| Crystal | Symmetry | Case | Method | Remark | Result |
|---|---|---|---|---|---|
| cubic Y₂O₃ | Ia3̄ | Ge_Y–Si_Y complex, ground-state structure at each charge state q | HSE06 | not checked against measurements | lowest principal value of the elastic dipole tensor for q = -2, E_F = E_VBM (positive = expansive) -1.9 eV; middle of the three eigenvalues of the elastic dipole P, charge state q = -2, Fermi level pinned at the VBM, P > 0 for expansion 1.6 eV; largest elastic dipole eigenvalue at charge -2, Fermi energy at the valence-band maximum (positive if the lattice expands) 14.9 eV |
| sphalerite (ZnS) | - | point defect Inᵢ, in the lowest-energy configuration along its migration path | r²SCAN | a rival form or path lies close; not checked against measurements | lowest principal value of the elastic dipole tensor for q = +1, E_F = E_VBM (positive = expansive) 10.9 eV; middle of the three eigenvalues of the elastic dipole P, charge state q = +1, Fermi level pinned at the VBM, P > 0 for expansion 18.7 eV; largest elastic dipole eigenvalue at charge +1, Fermi energy at the valence-band maximum (positive if the lattice expands) 18.7 eV |
| Si₂N₂O | Cmc2₁ | Al_Si–v_N complex, ground-state structure at each charge state q | HSE06 | the pair may not be bound; not checked against measurements | lowest principal value of the elastic dipole tensor for q = -2, E_F = E_VBM (positive = expansive) -1.7 eV; middle of the three eigenvalues of the elastic dipole P, charge state q = -2, Fermi level pinned at the VBM, P > 0 for expansion 10.8 eV; largest elastic dipole eigenvalue at charge -2, Fermi energy at the valence-band maximum (positive if the lattice expands) 19.1 eV |
| Si | - | Au_Si–Oᵢ complex, ground-state structure at each charge state q | r²SCAN | - | lowest eigenvalue of the elastic dipole tensor in charge state 0 (positive for lattice expansion) 0.1 eV; intermediate eigenvalue of the elastic dipole tensor in charge state 0 (positive for lattice expansion) 4.6 eV; largest principal value of the elastic dipole tensor in charge state 0 (positive for lattice expansion) 19.8 eV |
| GaN | - | F_N–Mn_Ga complex, ground-state structure at each charge state q | r²SCAN | not checked against measurements | lowest principal value of the elastic dipole tensor for q = -1, E_F = E_VBM (positive = expansive) 3.9 eV; middle of the three eigenvalues of the elastic dipole P, charge state q = -1, Fermi level pinned at the VBM, P > 0 for expansion 7.7 eV; largest elastic dipole eigenvalue at charge -1, Fermi energy at the valence-band maximum (positive if the lattice expands) 18.5 eV |
| alpha-quartz SiO2 | P3221 | Au on Si's site, in its lowest form at each charge | HSEsol | depends on the cell's size; not checked against measurements | lowest principal value of the elastic dipole tensor for q = -1, E_F = E_VBM (positive = expansive) -1.6 eV; middle of the three eigenvalues of the elastic dipole P, charge state q = -1, Fermi level pinned at the VBM, P > 0 for expansion 8.7 eV; largest elastic dipole eigenvalue at charge -1, Fermi energy at the valence-band maximum (positive if the lattice expands) 20.5 eV |
| monoclinic HfO₂ | - | Sc_Hf–Sc_Hf complex, ground-state structure at each charge state q | HSE06 | the pair may not be bound; not checked against measurements | lowest principal value of the elastic dipole tensor for q = -2, E_F = E_VBM (positive = expansive) -2.1 eV; middle of the three eigenvalues of the elastic dipole P, charge state q = -2, Fermi level pinned at the VBM, P > 0 for expansion -1.4 eV; largest elastic dipole eigenvalue at charge -2, Fermi energy at the valence-band maximum (positive if the lattice expands) 7.6 eV |
| zircon (ZrSiO₄) | - | P_Si–v_Si complex, ground-state structure at each charge state q | HSE06 | the supercell may bias an open shell's anisotropy; not checked against measurements | lowest eigenvalue of the elastic dipole tensor in charge state 0 (positive for lattice expansion) 2.5 eV; intermediate eigenvalue of the elastic dipole tensor in charge state 0 (positive for lattice expansion) 4.1 eV; largest principal value of the elastic dipole tensor in charge state 0 (positive for lattice expansion) 13.2 eV |
| monoclinic ZrO2 | P21/c | Nb on Zr's site next to a vacancy of O, in its lowest form at each charge | r²SCAN | the supercell may bias an open shell's anisotropy; not checked against measurements | lowest principal value of the elastic dipole tensor for q = -1, E_F = E_VBM (positive = expansive) -2.3 eV; middle of the three eigenvalues of the elastic dipole P, charge state q = -1, Fermi level pinned at the VBM, P > 0 for expansion -2.0 eV; largest elastic dipole eigenvalue at charge -1, Fermi energy at the valence-band maximum (positive if the lattice expands) 3.2 eV |
| tetragonal rutile SnO₂ | - | point defect Tc_Sn, ground-state structure at each charge state q | DD-r2SCAN | the supercell may bias an open shell's anisotropy; not checked against measurements | lowest eigenvalue of the elastic dipole tensor in charge state 0 (positive for lattice expansion) -3.6 eV; intermediate eigenvalue of the elastic dipole tensor in charge state 0 (positive for lattice expansion) -3.6 eV; largest principal value of the elastic dipole tensor in charge state 0 (positive for lattice expansion) -3.2 eV |
| θ-Al2O3 | C2/m | Si on Al's site next to Si on Al's site, in its lowest form at each charge | r²SCAN | not checked against measurements | lowest eigenvalue of the elastic dipole tensor in charge state 0 (positive for lattice expansion) -12.8 eV; intermediate eigenvalue of the elastic dipole tensor in charge state 0 (positive for lattice expansion) -0.3 eV; largest principal value of the elastic dipole tensor in charge state 0 (positive for lattice expansion) 4.6 eV |
| cubic Sc₂O₃ | Ia3̄ | Zn_Sc–v_Sc complex, in the lowest-energy configuration along its migration path | r²SCAN | the pair may not be bound; a rival form or path lies close; not checked against measurements | lowest principal value of the elastic dipole tensor for q = -4, E_F = E_VBM (positive = expansive) 10.4 eV; middle of the three eigenvalues of the elastic dipole P, charge state q = -4, Fermi level pinned at the VBM, P > 0 for expansion 11.4 eV; largest elastic dipole eigenvalue at charge -4, Fermi energy at the valence-band maximum (positive if the lattice expands) 18.3 eV |
| rhombohedral LaAlO₃ | R3̄c | N_O–Si_Al complex, ground-state structure at each charge state q | r²SCAN | rough, as the host's stress is far from linear; not checked against measurements | lowest principal value of the elastic dipole tensor for q = +4, E_F = E_VBM (positive = expansive) 7.8 eV; middle of the three eigenvalues of the elastic dipole P, charge state q = +4, Fermi level pinned at the VBM, P > 0 for expansion 16.1 eV; largest elastic dipole eigenvalue at charge +4, Fermi energy at the valence-band maximum (positive if the lattice expands) 33.3 eV |
| HfZrO4 | Pc | Si on Hf's site next to W on Hf's site, an ordered alloy, in its lowest form at each charge | r²SCAN | not checked against measurements | lowest principal value of the elastic dipole tensor for q = +2, E_F = E_VBM (positive = expansive) -18.7 eV; middle of the three eigenvalues of the elastic dipole P, charge state q = +2, Fermi level pinned at the VBM, P > 0 for expansion -6.5 eV; largest elastic dipole eigenvalue at charge +2, Fermi energy at the valence-band maximum (positive if the lattice expands) 7.7 eV |
| C | Fd-3m | Al on C's site next to interstitial C, in its lowest form at each charge | DD-r2SCAN | the spin is unsure | lowest principal value of the elastic dipole tensor for q = -1, E_F = E_VBM (positive = expansive) 40.8 eV; middle of the three eigenvalues of the elastic dipole P, charge state q = -1, Fermi level pinned at the VBM, P > 0 for expansion 46.6 eV; largest elastic dipole eigenvalue at charge -1, Fermi energy at the valence-band maximum (positive if the lattice expands) 94.4 eV |
| ZnO | - | Ag_Zn–v_O complex, ground-state structure at each charge state q | DD-r2SCAN | not checked against measurements | lowest principal value of the elastic dipole tensor for q = +2, E_F = E_VBM (positive = expansive) 11.4 eV; middle of the three eigenvalues of the elastic dipole P, charge state q = +2, Fermi level pinned at the VBM, P > 0 for expansion 16.9 eV; largest elastic dipole eigenvalue at charge +2, Fermi energy at the valence-band maximum (positive if the lattice expands) 22.1 eV |